DFT results

When Mg3Hf2Zr2 [Cmmm] is calculated with r2SCAN, the reflectance (λ = 450 nm) is 63 %, the reflectance (λ = 550 nm) is 68 %, the reflectance (λ = 633 nm) is 68 % and the reflectance (λ = 650 nm) is 68 %. When Cu3Ag2Al2 [C2/m, monoclinic] is calculated with r2SCAN, the reflectance (λ = 450 nm) is 53 %, the reflectance (λ = 550 nm) is 56 %, the reflectance (λ = 633 nm) is 65 % and the reflectance (λ = 650 nm) is 67 %. We ran r2SCAN on CaMgPtSn [Amm2, orthorhombic] and found that its reflectance (λ = 450 nm) is 47 %, its reflectance (λ = 550 nm) is 48 %, its reflectance (λ = 633 nm) is 51 % and its reflectance (λ = 650 nm) is 51 %. We ran r2SCAN on Pr3Tl5 [Cmcm] and found that its reflectance (λ = 450 nm) is 55 %, its reflectance (λ = 550 nm) is 55 %, its reflectance (λ = 633 nm) is 55 % and its reflectance (λ = 650 nm) is 56 %. When La2Ru3RhGe4 [P-4m2, tetragonal] is calculated with r2SCAN, the reflectance (λ = 450 nm) is 39 %, the reflectance (λ = 550 nm) is 49 %, the reflectance (λ = 633 nm) is 46 % and the reflectance (λ = 650 nm) is 46 %. When Ni4IrZn3 [Pmma, orthorhombic] is calculated with r2SCAN, the reflectance (λ = 450 nm) is 58 %, the reflectance (λ = 550 nm) is 63 %, the reflectance (λ = 633 nm) is 67 % and the reflectance (λ = 650 nm) is 67 %. When RhIrCu [P6_3mc, hexagonal] is calculated with r2SCAN, the reflectance (λ = 450 nm) is 68 %, the reflectance (λ = 550 nm) is 69 %, the reflectance (λ = 633 nm) is 73 % and the reflectance (λ = 650 nm) is 74 %. We ran r2SCAN on Ca2ZrPt7P3 [I-4m2, tetragonal] and found that its reflectance (λ = 450 nm) is 46 %, its reflectance (λ = 550 nm) is 51 %, its reflectance (λ = 633 nm) is 52 % and its reflectance (λ = 650 nm) is 53 %. When DyCuSb2 [P4/nmm] is calculated with r2SCAN, the reflectance (λ = 450 nm) is 47 %, the reflectance (λ = 550 nm) is 48 %, the reflectance (λ = 633 nm) is 49 % and the reflectance (λ = 650 nm) is 49 %. When CaAg3Te3 [R-3] is calculated with r²SCAN+rVV10, the reflectance (λ = 450 nm) is 25 %, the reflectance (λ = 550 nm) is 17 %, the reflectance (λ = 633 nm) is 11 % and the reflectance (λ = 650 nm) is 10 %. We ran r2SCAN on Rh6Zn5Al [Cmmm, orthorhombic] and found that its reflectance (λ = 450 nm) is 50 %, its reflectance (λ = 550 nm) is 47 %, its reflectance (λ = 633 nm) is 46 % and its reflectance (λ = 650 nm) is 46 %. When BaCa2LaRu [P4/mmm, tetragonal] is calculated with r2SCAN, the reflectance (λ = 450 nm) is 52 %, the reflectance (λ = 550 nm) is 53 %, the reflectance (λ = 633 nm) is 53 % and the reflectance (λ = 650 nm) is 52 %.